Simulation summary

| Compound | Space group | Case | Method | Remark | Q (V_Ru mechanism, equilibrium, Ru-rich, from the most stable site) [eV] | Equilibrium activation energy for diffusion by the Ru vacancy mechanism, relative to its most stable site (Al-rich limit) [eV] |
|---|---|---|---|---|---|---|
| AlRu | Pm-3m, No. 221 | Rh dissolved, chemical potentials bounded by the elemental phases or spontaneous vacancy formation, competing compounds not considered | r²SCAN | this method missed its lab check | 3.90 | 2.48 |